Computed values

HSE06 on r2SCAN geometries predicts that a Zn atom (bonded to 4 O at 1.94 to 2.14 Å) in amorphous Ga-Zn mixed oxide with a molar Ga-to-Zn ratio of 1:5 (undefected host, quenched structure no. 6) (remark: such values missed their lab check; a learned potential made the glass) has a ⁶⁷Zn quadrupole coupling C_Q (eQV_zz/h) of -18.9 MHz.
HSE06 on r2SCAN geometries gives a Zn atom (neighbours O at 1.98, 1.99 and 2.00 Å; H at 1.61 Å; nearest metal Zn at 2.71 Å; 1.61 Å from the defect) at interstitial H (charge -1; as H on metal; nearest metals Zn at 1.6 Å, In at 1.9 Å, In at 3.1 Å, In at 3.3 Å and Zn at 3.5 Å) in amorphous In-Ga-Zn oxide (In:Ga:Zn = 2:1:3) (remark: such values missed their lab check; a learned potential made the glass; usually not the lowest form at this charge) a ⁶⁷Zn quadrupole coupling C_Q (eQV_zz/h) of -12.4 MHz and a quadrupolar asymmetry of 0.63.
r2SCAN gives a Zn atom (bonded to 4 O; to 5 O without the defect; 2.25 Å from the defect) at interstitial H (charge -1; as a hydroxyl; nearest metals Zn at 2.2 Å, Zn at 2.4 Å, In at 2.5 Å, Zn at 2.7 Å and In at 2.7 Å) in amorphous In-Ga-Zn oxide (In:Ga:Zn = 5:1:6) (remark: such values missed their lab check; a learned potential made the glass; it may ionize in a larger cell; metals trap two of the electrons, and in HSE06 such forms are almost never as stable as charge +1) a ⁶⁷Zn quadrupole coupling C_Q (eQV_zz/h) of 21.3 MHz and a quadrupolar asymmetry of 0.81.
r2SCAN gives a Zn atom (bonded to 5 O; to 6 O without the defect; 3.69 Å from the defect) at an O vacancy holding two H (charge +2; as one H on metal and a hydroxyl; the missing O was bonded to 2 Ga and 1 Zn; nearest metals Ga at 1.7 Å, Ga at 1.9 Å, Zn at 2.3 Å, Zn at 2.7 Å and Ga at 3.4 Å) in amorphous Ga-Zn mixed oxide with a molar Ga-to-Zn ratio of 1:1 (remark: such values missed their lab check; a learned potential made the glass) a ⁶⁷Zn quadrupole coupling C_Q (eQV_zz/h) of 17.3 MHz and a quadrupolar asymmetry of 0.12.
LAK on r2SCAN geometries gives a Zn atom (bonded to 4 O; to 5 O without the defect; 3.87 Å from the defect) at an O vacancy (charge +2; the missing O was bonded to 1 In and 3 Zn; nearest metals Zn at 1.9 Å, Zn at 2.3 Å, Zn at 2.4 Å, In at 2.5 Å and In at 3.3 Å) in amorphous In-Zn mixed oxide with a molar In-to-Zn ratio of 2:1 (remark: such values missed their lab check; a learned potential made the glass) a ⁶⁷Zn quadrupole coupling C_Q (eQV_zz/h) of -23.8 MHz.
LAK on r2SCAN geometries gives a Zn atom (bonded to 4 O; 3.97 Å from the defect) at an O vacancy (charge 0; the missing O was bonded to 1 Ga and 2 Zn; nearest metals Zn at 1.6 Å, Zn at 1.6 Å, Ga at 1.6 Å, Zn at 3.3 Å and Zn at 3.4 Å) in amorphous Ga-Zn mixed oxide with a molar Ga-to-Zn ratio of 1:2 (remark: such values missed their lab check; a learned potential made the glass) a ⁶⁷Zn quadrupole coupling C_Q (eQV_zz/h) of -27.6 MHz.
HSE06 on r2SCAN geometries gives a Zn atom (bonded to 4 O; to 5 O without the defect; 3.93 Å from the defect) at an O vacancy holding one H (charge -1; as H on metal; the missing O was bonded to 3 Ga; nearest metals Ga at 1.2 Å, Ga at 1.8 Å, Ga at 2.8 Å, Ga at 2.9 Å and Zn at 3.5 Å) in amorphous Ga-Zn mixed oxide with a molar Ga-to-Zn ratio of 2:1 (remark: such values missed their lab check; a learned potential made the glass; metals trap two of the electrons) a ⁶⁷Zn quadrupole coupling C_Q (eQV_zz/h) of 28.4 MHz.
HSE06 on r2SCAN geometries gives a Zn atom (bonded to 4 O; 2.97 Å from the defect) at interstitial H (charge -1; as H on metal; nearest metals Zn at 1.8 Å, In at 2.0 Å, Zn at 2.8 Å, Zn at 3.0 Å and In at 3.0 Å) in amorphous In-Zn mixed oxide with a molar In-to-Zn ratio of 1:2 (remark: such values missed their lab check; a learned potential made the glass; usually not the lowest form at this charge) a ⁶⁷Zn quadrupole coupling C_Q (eQV_zz/h) of 45.6 MHz.